Computed values

With PBEsol, we obtain for SrLa [P-6m2] a volume of 41.3 Å³/atom.
Calculations on Sb_Si in α-cristobalite SiO2 [P43212, tetragonal] (1 of 8 replaced) with PBEsol (remark: doubtful) yield a change in volume per atom of 5.231 %.